Computed values

## aqueous cleavage of the B-O bond of B(OH)2-OSi(OH)3 (a cluster model of borosilicate glass) by acetic acid, explicit solvation by 3 further H2O, 1 mol dm⁻³ etchant, by an associative mechanism
PBE0-D3(BJ)/SMD//B3LYP-D4 results
remark: this method missed its lab check; in ωB97M-V/SMD it lies below a neighboring minimum, so is no barrier from that side
Gibbs free energy change from the isolated reactants to the second transition state (hydrogen transfer) at 25 °C: 49.0 kJ/mol